Simulation summary

Y2GaP in Cmcm / the RPA on formation and cohesion (on r²SCAN's orbitals) / ACFDT-RPA formation energy: -1.28 eV/atom / RPA atomization energy per atom: 4.94 eV/atom
orthorhombic WZr2N4 in Pmmn, no. 59 / r2SCAN meta-GGA / volumetric mass density: 8.09 g cm⁻³ / atomization energy per atom: 6.82 eV/atom / electronic density of states at the Fermi level N(E_F): 0.18 per eV per atom
monoclinic Li2FeO6P in P21/m, no. 11 / r²SCAN+U / largest atom-resolved magnetic moment: 3.92 μ_B / J_s: 0.00 T / E(lowest non-FM order) − E(FM): -41.1 meV per magnetic atom
Cr2Ga3Si in P4mm / r2SCAN meta-GGA / volumetric mass density: 6.17 g cm⁻³ / ΔE vs. competing phases: 107 meV/atom / atomization energy per atom: 3.41 eV/atom / electronic density of states at the Fermi level N(E_F): 0.46 per eV per atom
orthorhombic AuCo4Cu5Ca2Ge4O24 in P222, no. 16 / HSE06 hybrid DFT / calculated lowest direct bandgap: 1.80 eV / volumetric mass density: 6.75 g cm⁻³
V5B2As in I4/mcm / r2SCAN meta-GGA / volumetric mass density: 6.51 g cm⁻³ / ΔE vs. competing phases: -55 meV/atom / atomization energy per atom: 5.60 eV/atom / electronic density of states at the Fermi level N(E_F): 0.33 per eV per atom
rhombohedral RhCo2Fe2 in R-3m, no. 166 / r2SCAN meta-GGA / volumetric mass density: 9.11 g cm⁻³ / ΔE vs. competing phases: 50 meV/atom / atomization energy per atom: 4.98 eV/atom / electronic density of states at the Fermi level N(E_F): 0.47 per eV per atom
tetragonal MnTa2Mg in P4/nmm, no. 129 / r2SCAN meta-GGA (remark: the magnetic order is undecided) / magnetic moment: 0.07 μ_B/atom
Sr3Co2O5Br2 in Ccce / r²SCAN+U+rVV10 / calculated lowest direct bandgap: 1.83 eV
tetragonal AgK5S2 in I4/mcm, no. 140 / r2SCAN meta-GGA / enthalpy of formation: -0.83 eV/atom
orthorhombic SnIrRh2 in Pmmn, no. 59 / r2SCAN meta-GGA / volumetric mass density: 14.08 g cm⁻³ / ΔE vs. competing phases: 140 meV/atom / atomization energy per atom: 5.46 eV/atom / electronic density of states at the Fermi level N(E_F): 0.80 per eV per atom
orthorhombic Pd2NiSe in Cmcm, no. 63, (201)-oriented surface, without spin polarization / r2SCAN meta-GGA / workfunction: 4.93 eV
tetragonal CdNa4OF4 in I4/mmm, no. 139, (001)-oriented surface / r2SCAN meta-GGA / surface energy per unit area: 0.37 J/m^2
orthorhombic Tm2Sr3Si5 in Cmcm, no. 63 / r2SCAN meta-GGA / enthalpy of formation: -0.61 eV/atom
Na2CdTe2 in Ibam, (121) surface / r²SCAN+rVV10 / surface energy per unit area: 0.38 J/m^2
LiBaMgSbTe in Pnma, light: 638, lifetime: 1, gap: HSE06, bands: semilocal, shift: 0.44 / AMSET (on r²SCAN's bands) (remark: with an input set by hand) / electron mobility μ_n in the solar cell: 39.2 cm²/(V s) / μ_h in the photovoltaic cell: 35.6 cm²/(V s)